Simulation summary

We ran rev-vdW-DF2 on the band of the antisymmetric N-H stretch of NH2 bonded to Hf (the higher in wavenumber of 2 such; one mode per cell) at the reacting site before the step N-HfCl(NH2)2* + NH3 → N-Hf(NH2)3* + HCl (earlier: HfCl4 binds at N-H and loses Cl as HCl, then NH3 replaces the grafted group's Cl with NH2, releasing HCl (twice)) on β-Si₃N₄(0001) covered with NH₂ (6.0 nm⁻²) and NH (6.0 nm⁻²) (in-plane cell area of 1.5 nm²) (remark: such values missed their lab check in r2SCAN+rVV10) and found that its harmonic vibrational wavenumber ν̃ is 3476 1/cm.
We ran DFT-r2SCAN on an O atom (bonded to 2 Ga and 2 Zn; to 2 Ga and 1 Zn without the defect; 2.44 Å from the defect) at an O vacancy holding two H (charge +2; as one H on metal and a hydroxyl; the missing O was bonded to 2 Ga and 1 Zn; nearest metals Ga at 1.7 Å, Ga at 1.9 Å, Zn at 2.3 Å, Zn at 2.7 Å and Ga at 3.4 Å) in amorphous GaZnO_x (Ga/Zn = 1/1) (remark: not checked against measurements; a learned potential made the glass; without the cell's charged background, about 0.2 eV higher per unit of positive charge; with the core hole its sign may differ) and found that its O 1s binding energy shift in the initial-state approximation, relative to the O mean in the pristine film is 0.78 eV and its initial-state ΔBE(O 1s) vs. the same atom without the defect is 0.55 eV.